{"compound": "subsurface interstitial O under the Al-terminated RuAl(100) surface", "system": "the most weakly bound atom of an adsorbed layer of 9.8 O atoms/nm² (7 per cell), with the others left on the surface, most stable site 2.15 to 4.3 Å deep", "method": "rev-vdW-DF2", "remark": "this method missed its lab check on pure metals; the layer reconstructs the surface, and other reconstructions may be lower", "energy relative to O on the surface [eV]": 2.62}